We ran WC on HfFeAuSi2 (space group I-4m2) and found that its volume per atom is 14.9 Å3/atom. We ran rVV10 on C20H8Br2Mn2O8S2 (space group P-1) and found that its bulk elastic modulus is 14 GPa.